With MACE-MPA-0 (machine-learned potential), we obtain for SrCa2Cr3Ni3P6 (#22) a transverse wave speed c_T in a polycrystalline solid of 2.504 km s⁻¹ and a Debye temperature (elastic) of 326.5 K.
Calculations on a Hf6AlAs2(10-10) slab (#189) (t_film = 18.8 Å) with SevenNet-l3i5 (machine-learned potential) yield a surface formation energy of 1.12 J/m².
With BLYP, we obtain for the Au_Cu defect in copper monoxide (#131) (sublattice concentration 1/16) (remark: doubtful: it includes the strain energy of another functional's geometry) an energy of substitution of 1.44 eV.
Calculations on NaMgCuF6 (P312) with mBEEF yield a magnetic moment of 0.22 μB/atom.
With MACE-MPA-0 (machine-learned potential), we obtain for Pb2Bi2AsPO10 (#1) an E_f of -1.72 eV per atom.
With DFT (LDA), we obtain for the Ir_Zn defect in kesterite CZGeS (#82) (sublattice concentration 1/4) (remark: doubtful: the moment doesn't fit the electron count, so bands are partly filled on this k-mesh) a net spin magnetization integrated over the cell of 1.254 μ_B and a largest single-site spin moment (m_max) of 0.514 μ_B.
Calculations on a MgYPt2(110) slab (#123) (t_film = 4.9 Å) with PET-MAD-S 1.6 (machine-learned potential) yield a surface formation energy of 1.06 J/m².
With SevenNet-l3i5 (machine-learned potential), we obtain for the Al_Zn defect (site 3 of 3) in ScZn3InO6 (#160) (sublattice concentration 1/9) an energy of substitution of -2.89 eV.
Calculations on the neutral Sb_Co defect in filled skutterudite Co4SnSb12 (34 atoms per supercell) with optB86b-vdW yield a density of states within about 0.4 eV of the Fermi energy of 0.447 states/eV per atom.
Calculations on RbLiRhF6 (#149) with DFT-r2SCAN yield a magnetic moment of 0.11 μB/atom.
With r2SCAN+SOC, we obtain for TiPt3CuAg (Pm) a density of states within about 0.4 eV of the Fermi energy of 0.415 states/eV per atom and an E_mix (ref. TiPt3Ag2 and TiPt3Cu2, both Cmmm) of 20.65 meV per atom.
With DFT-r2SCAN, we obtain for the Ti_Sb defect in a sheet of SbBO3 (sublattice concentration 1/6) (remark: doubtful) an E_vac − E_VBM of 4.13 eV.